DFT results

[PBEsol] MgLa2Cu2 in P4/mbm, (101) surface, 7.0 Å film: surface energy = 1.1 J/m2